First-principles data

When Sn2ZnGeO4 in Cm (+2.4% (100) biaxial strain) is calculated with PBE, the volume is 17.9 Å³/atom.

When Ga4Te2SeS in P3m1 (-1.2% (0001) biaxial strain) is calculated with PBEsol+D3(BJ), the volume is 24.6 Å³/atom.

We ran PBEsol on KMgP in P4/nmm (remark: without LO-TO splitting) and found that its highest zone-center phonon frequency is 342 cm-1.

We ran PET-OMAD-S+D3(BJ) (machine-learned potential) on Hg2Cd2STe3 in Pm (-2.4% (100) biaxial strain) and found that its volume is 30.3 Å³/atom.

We ran PBEsol on Ga6P5As in P3m1 (+4.5% shear strain between [0001] and [1-100]) (remark: without LO-TO splitting) and found that its highest zone-center phonon frequency is 380 cm-1.

When Cr3Mo3Si2 in R32 is calculated with PBEsol, the lattice constant a is 6.627 Å, the lattice constant c is 8.106 Å, the density is 8.079 g/cm³ and the mean distance to the nearest neighbour is 2.399 Å.

When Fe5Ta3B2 in P4/mbm is calculated with PBE, the volume is 11.4 Å³/atom.

When PbGe3 in P3m1 is calculated with revPBE+D3(BJ), the volume is 27.6 Å³/atom.

When In6PNAs4 in Pmm2 (-1.2% biaxial strain in the (001) plane) is calculated with PBE, the volume is 26.4 Å³/atom.

We ran PET-MAD-S 1.6 (machine-learned potential) on GaAlP2 in Cm and found that its formation energy is -0.62 eV/atom.

When CuRu in C2/m is calculated with MACE-MPA-0 (machine-learned potential), the formation energy is 0.22 eV/atom.

We ran PET-MAD-S 1.6 (machine-learned potential) on TiTa2NbN4 in R3m (at 2 GPa) and found that its volume is 10.4 Å³/atom.

We ran PBEsol on trigonal Se in P3221 and found that its lowest optical phonon at the zone centre (negative if imaginary) is 127.2 cm⁻¹.

We ran PBE+U on SbCrF7 in P21/m and found that its volume is 14.0 Å³/atom.

When BaCaCu2Se4 in P4/mmm is calculated with r2SCAN, the density of states within about 0.2 eV of the Fermi level is 0.293 states/eV per atom.

When Ge5SiN8 in R-3m (-3% (0001) biaxial strain) is calculated with HSE06@PBE, the calculated smallest direct gap is 3.312 eV.

When ZnSn2CdO4 in P4mm (at a pressure of 6 GPa) is calculated with HSE06@PBE, the calculated smallest direct gap is 1.478 eV.

When LaScO3 (lanthanum scandium oxide) in P3m1 is calculated with PBE, the mean electron effective mass is 1.04 m_e.

We ran LDA (VWN) on Eu2CdZn in P4/mmm (at 1 GPa) and found that its net magnetic moment is 3.50 μB/atom.

We ran PBE+U on Mn2Ti2O7 in C2/m and found that its lattice constant a is 6.550 Å, its lattice constant b is 8.518 Å, its lattice constant c is 5.276 Å and its β of the conventional cell is 105.1 °.

We ran WC on rutile-type zirconium(IV) oxide and found that its hole mass (harmonic mean over directions) is 1.945 m_e.

When Ga3P2Sb in P3m1 is calculated with PET-OMat-S (machine-learned potential), the formation energy is -0.26 eV/atom.

In the lab, CdSnO3 (Pnma) shows a density of 7.615 g/cm³ (perovskite type, X-ray cell volume) and a = 7.8 Å (perovskite, monoclinic pseudocubic cell, 8 formula units, on the paper's own axes). When perovskite cadmium metastannate is calculated with PBEsol, the density is 7.598 g/cm³, the mean distance to the nearest neighbour is 2.109 Å, the lattice constant a is 5.609 Å, the lattice constant b is 7.927 Å, the lattice constant c is 5.488 Å and the shortest distance from Sn to another atom is 2.063 Å.

When Ni3PdGe2Si2 in Pm is calculated with PBEsol (remark: doubtful: it includes the strain energy of another functional's geometry), the formation energy is -0.46 eV/atom.